RPBE run on Sc2Co3Ga (P-3m1), (11-20) surface finished: DFT-RPBE adsorption energy E_ad of molecularly adsorbed N₂ = -1.14 eV
RPBE run on Cr23C6-type Fe₂₃B₆ (Fm3̄m), (111) surface plane finished: DFT-RPBE adsorption energy E_ad of molecularly adsorbed N₂ = -0.38 eV
RPBE run on LuCoSi (Pnma), (101) surface plane finished: DFT-RPBE adsorption energy E_ad of molecularly adsorbed N₂ = -0.94 eV
RPBE run on LaOsAl₂ (Cmcm), (010) surface plane finished: DFT-RPBE adsorption energy E_ad of molecularly adsorbed N₂ = -0.66 eV
RPBE run on CaTbTl₂ (P4/mmm), (100) surface plane finished: DFT-RPBE adsorption energy E_ad of molecularly adsorbed N₂ = -0.69 eV
RPBE run on Fe₃Al₂Si₃ (P1̄), (010) surface plane finished: DFT-RPBE adsorption energy E_ad of molecularly adsorbed N₂ = -0.61 eV
RPBE run on LiPr₂Ni₂ (Cmmm), (010) surface plane finished: DFT-RPBE adsorption energy E_ad of molecularly adsorbed N₂ = -0.68 eV
RPBE run on Ba3GaO (Pm-3m), (100) surface finished: DFT-RPBE adsorption energy E_ad of molecularly adsorbed N₂ = -0.59 eV
RPBE run on Sc₄Os₇Ge₆ (Im3̄m), (110) surface plane finished: DFT-RPBE adsorption energy E_ad of molecularly adsorbed N₂ = -0.55 eV
RPBE run on Sr2LaPt2 (R-3), (10-11) surface finished: DFT-RPBE adsorption energy E_ad of molecularly adsorbed N₂ = -0.39 eV
RPBE run on Mg₂Co₂NiSi (Cmcm), (011) surface plane finished: DFT-RPBE adsorption energy E_ad of molecularly adsorbed N₂ = -0.50 eV
RPBE run on Sc2SnO2 (I4/mmm), (103) surface finished: DFT-RPBE adsorption energy E_ad of molecularly adsorbed N₂ = -0.21 eV
RPBE run on Co3Si (Cmmm), (010) surface finished: DFT-RPBE adsorption energy E_ad of molecularly adsorbed N₂ = -0.24 eV
RPBE run on Y₂MgNi₂ (P4/mbm), (110) surface plane finished: DFT-RPBE adsorption energy E_ad of molecularly adsorbed N₂ = -1.26 eV